Calculated properties

1. 4H-carborundum, F–N defect pair (F_C–N_C), 4H polytype, charge +1, spin 1/2, on the hexagonal site of C and the quasi-cubic site of C, about C1 symmetry, nucleus: F with 1 Si at 1.61 Å, part of the defect, 2.24 Å from the atom with the most spin: HSE06 (remark: this charge is never the stable one; in a test radical the isotropic part was over 25% off the all-electron value) isotropic ¹⁹F hyperfine coupling constant 233 MHz, ¹⁹F axial hyperfine parameter (A∥ − a_iso)/2 45.7 MHz
2. bixbyite indium sesquioxide [Ia-3], N–F defect pair (N_O–F_i), charge -1, spin 1/2, about C1 symmetry, nucleus: F with 4 In at 2.22 to 2.41 Å and 4 O at 2.44 to 2.53 Å, part of the defect, 4.14 Å from the atom with the most spin: r2SCAN on HSE06 geometries (remark: a lower, rearranged state exists; in a test radical the isotropic part was over 25% off the all-electron value) isotropic ¹⁹F hyperfine coupling constant -5.24 MHz, ¹⁹F axial hyperfine parameter (A∥ − a_iso)/2 0.55 MHz
3. α-quartz silicon dioxide, As–F defect pair (As_Si–F_i), charge +1, spin 1/2, about C1 symmetry, nucleus: F with 1 O at 1.93 Å, part of the defect and with the most spin: HSE06 (remark: in a test radical the isotropic part was over 25% off the all-electron value) isotropic ¹⁹F hyperfine coupling constant 562 MHz, ¹⁹F axial hyperfine parameter (A∥ − a_iso)/2 1001 MHz
4. monoclinic ZrO2 [P21/c], interstitial F next to interstitial H, charge -1, spin 1/2, about C1 symmetry, nucleus: F with 3 Zr at 2.11 to 2.48 Å and 2 O at 2.26 to 2.27 Å, part of the defect, 3.43 Å from the atom with the most spin: HSE06 (remark: this charge is never the stable one; in a test radical the isotropic part was over 25% off the all-electron value) isotropic ¹⁹F hyperfine coupling constant 5.13 MHz, ¹⁹F axial hyperfine parameter (A∥ − a_iso)/2 3.02 MHz
5. zinc(II) oxide, F–vacancy defect pair (F_O–V_Zn), charge +1, spin 1, about Cs symmetry, nucleus: F with 3 Zn at 2.05 to 2.06 Å, part of the defect, 3.61 Å from the atom with the most spin: PBEsol on HSE06 geometries (remark: in a test radical the isotropic part was over 25% off the all-electron value) isotropic ¹⁹F hyperfine coupling constant -1.23 MHz, ¹⁹F axial hyperfine parameter (A∥ − a_iso)/2 1.23 MHz
6. monoclinic HfO2 [P21/c], F on O's site next to interstitial F, charge +1, spin 1/2, on the O site with 3 Hf at a mean 2.08 Å, about C1 symmetry, nucleus: F with 3 Hf at 2.15 to 2.43 Å and 1 F at 2.29 Å, part of the defect, 3.69 Å from the atom with the most spin: PBEsol on HSE06 geometries (remark: a lower, rearranged state exists; in a test radical the isotropic part was over 25% off the all-electron value) isotropic ¹⁹F hyperfine coupling constant -1.43 MHz, ¹⁹F axial hyperfine parameter (A∥ − a_iso)/2 2.52 MHz
7. gallium(III) nitride, F–vacancy defect pair (F_N–V_Ga), charge +1, spin 1, about Cs symmetry, nucleus: F with 3 Ga at 2.08 to 2.11 Å, part of the defect, 3.6 Å from the atom with the most spin: DD-PBE0 on HSE06 geometries (remark: the ground state is unsure) isotropic ¹⁹F hyperfine coupling constant -6.57 MHz, ¹⁹F axial hyperfine parameter (A∥ − a_iso)/2 0.95 MHz, net spin within the atom's Voronoi cell 0.000 electrons
8. β-gallia, F–vacancy defect pair (F_O–V_Ga), charge -1, spin 1/2, on the Ga site with 4 O at a mean 1.84 Å and the O site with 3 Ga at a mean 1.91 Å, about Cs symmetry, nucleus: F with 2 Ga at 1.95 to 1.96 Å, part of the defect, 6.31 Å from the atom with the most spin: r2SCAN on HSE06 geometries (remark: in a test radical the isotropic part was over 25% off the all-electron value) isotropic ¹⁹F hyperfine coupling constant 0.60 MHz, ¹⁹F axial hyperfine parameter (A∥ − a_iso)/2 -0.25 MHz
9. cubic diamond (carbon), substitutional F atom, charge +2, spin 1/2, about C3v symmetry, nucleus: F with 1 C at 1.46 Å, part of the defect, 1.95 Å from the atom with the most spin: PBEsol on HSE06 geometries (remark: in a test radical the isotropic part was over 25% off the all-electron value) isotropic ¹⁹F hyperfine coupling constant 2913 MHz, ¹⁹F axial hyperfine parameter (A∥ − a_iso)/2 2.77 MHz
10. rutile TiO2 [P42/mnm], F on O's site, charge 0, spin 1/2, about Cs symmetry, nucleus: F with 3 Ti at 2.08 to 2.14 Å, part of the defect, 2.08 Å from the atom with the most spin: HSE06 (remark: in a test radical the isotropic part was over 25% off the all-electron value) isotropic ¹⁹F hyperfine coupling constant -4.58 MHz, ¹⁹F axial hyperfine parameter (A∥ − a_iso)/2 15.1 MHz
11. sinoite (disilicon dinitride oxide), F–vacancy defect pair (F_O–V_N), charge +1, spin 1/2, about C1 symmetry, nucleus: F with 1 Si at 1.66 Å, part of the defect, 3.23 Å from the atom with the most spin: PBEsol on HSE06 geometries (remark: this charge is never the stable one; in a test radical the isotropic part was over 25% off the all-electron value) isotropic ¹⁹F hyperfine coupling constant 119 MHz, ¹⁹F axial hyperfine parameter (A∥ − a_iso)/2 16.4 MHz
12. elemental silicon, Zn–F defect pair (Zn_Si–F_i), charge +1, spin 1, about Cs symmetry, nucleus: F with 1 Si at 1.64 Å and 1 Zn at 2.09 Å, part of the defect, 3.1 Å from the atom with the most spin: DD-PBE0 on HSE06 geometries (remark: the ground state is unsure; not fully relaxed; sensitive to the k-mesh) isotropic ¹⁹F hyperfine coupling constant -5.21 MHz, ¹⁹F axial hyperfine parameter (A∥ − a_iso)/2 -2.59 MHz, net spin within the atom's Voronoi cell 0.024 electrons
13. α-aluminium oxide, F–vacancy defect pair (F_O–V_Al), charge 0, spin 1, about C1 symmetry, nucleus: F with 3 Al at 1.85 to 2.06 Å, part of the defect, 3.1 Å from the atom with the most spin: DD-PBE0 on HSE06 geometries isotropic ¹⁹F hyperfine coupling constant 0.62 MHz, ¹⁹F axial hyperfine parameter (A∥ − a_iso)/2 3.16 MHz, net spin within the atom's Voronoi cell 0.003 electrons
14. indium gallium zinc oxide [P2/m], F–F defect pair (F_O–F_i), Ga and Zn ordered in rows, charge +1, spin 1/2, on the O site with 2 Ga and 2 Zn at a mean 1.99 Å, about C1 symmetry, nucleus: F with 1 Ga at 1.91 Å and 2 Zn at 1.95 to 2.07 Å, part of the defect, 2.33 Å from the atom with the most spin: PBEsol on HSE06 geometries (remark: in a test radical the isotropic part was over 25% off the all-electron value) isotropic ¹⁹F hyperfine coupling constant 3.10 MHz, ¹⁹F axial hyperfine parameter (A∥ − a_iso)/2 43.5 MHz
15. hafnium zirconate [Pc], F substitutional on O, polar orthorhombic phase, Hf and Zr in alternate (001) planes, charge 0, spin 1/2, on the O site with 1 Hf and 2 Zr at a mean 2.11 Å, about C1 symmetry, nucleus: F with 2 Zr at 2.20 to 2.30 Å, 1 Hf at 2.23 Å and 1 O at 2.47 Å, part of the defect, 2.2 Å from the atom with the most spin: HSE06 (remark: in a test radical the isotropic part was over 25% off the all-electron value) isotropic ¹⁹F hyperfine coupling constant -3.77 MHz, ¹⁹F axial hyperfine parameter (A∥ − a_iso)/2 7.60 MHz
16. hexagonal lanthanum(III) oxide [P-3m1], F substitutional on O, charge 0, spin 1/2, on the O site with 6 La at a mean 2.73 Å, about C3v symmetry, nucleus: F with 6 La at 2.79 to 2.84 Å and 6 O at 3.08 to 3.11 Å, part of the defect, 5.04 Å from the atom with the most spin: r2SCAN on HSE06 geometries (remark: this charge is never the stable one; the defect's images may have set the spin's place; in a test radical the isotropic part was over 25% off the all-electron value) isotropic ¹⁹F hyperfine coupling constant 3.71 MHz, ¹⁹F axial hyperfine parameter (A∥ − a_iso)/2 4.64 MHz